Calculations on β-V2Mg2O7 with r2SCAN yield a ρ of 3.28 g/cm³, an E_compound − E_competing phases of 9 meV per atom and a cohesive energy of 5.74 eV atom⁻¹. In the lab, it shows a density of 3.26 g/cm³ (triclinic, calculated from X-ray cell). Calculations on monoclinic Sb8O32NP7 [Cm] with rev-vdW-DF2 yield a magnetization M of 0.00 μ_B/atom. Calculations on tetragonal GaNpGe2 [P4/mmm] with r2SCAN yield an E_form of -0.40 eV atom⁻¹. Calculations on orthorhombic Cu2PtSc [Pmmn] (slab: large) with RPBE yield an oxygen adsorption energy calculated with the RPBE functional of -1.048 eV. With r2SCAN, we obtain for a (100) slab of monoclinic MoZrO5 [C2/c] a r²SCAN adsorption energy E_ads of molecularly adsorbed H2 of -0.19 eV. Calculations on orthorhombic GaSc2Ge [Amm2] with r2SCAN yield a compression modulus of 92 GPa. With r2SCAN+rVV10, we obtain for monoclinic CrCuAs2S6 [C2] a ρ of 3.80 g/cm³, an E_compound − E_competing phases of 158 meV per atom and a cohesive energy of 3.53 eV atom⁻¹. With HSE06, we obtain for monoclinic SnSiO3 [P2/c] a theoretical VBM–CBM gap of 3.45 eV. Calculations on Bi on Ti's site in cubic SrTiO3 [Pm-3m] with r2SCAN, against HSE06's band edges yield a donor energy level below the bottom of the conduction band of 1.00 eV, a defect acceptor level above the valence band edge of 2.33 eV and an ionization energy of the deepest defect level, measured from the nearer band edge of 1.00 eV. With r2SCAN+U, without spin-orbit coupling, averaged at 300 K, over all directions, we obtain for trigonal Ta2Mn4O9 [P-3c1] a direction-averaged hole mass of 7.20 m0. Calculations on InSbSe [C2/m] with r2SCAN+rVV10 yield a ρ of 5.61 g/cm³, an E_compound − E_competing phases of 42 meV per atom and a cohesive energy of 3.13 eV atom⁻¹. Calculations on a (130) slab of β-WB [Cmcm] with the study of adsorption in HSE06 (starting from r2SCAN's structures) yield an O adsorption energy (HSE06) of -1.168 eV. With r2SCAN, we obtain for the (210) surface of A15 Mo3Ga [Pm-3n] an E_vac − EF of 4.47 eV. With QSGW, we obtain for triclinic GaZn3AgS5 [P1] a theoretical VBM–CBM gap of 3.68 eV. Calculations on tetragonal In5CuCa [P4/mmm] with r2SCAN yield a magnetization M of 0.00 μ_B/atom. With r2SCAN, we obtain for cubic Co4TaZr [F-43m] an E_form of -0.12 eV atom⁻¹.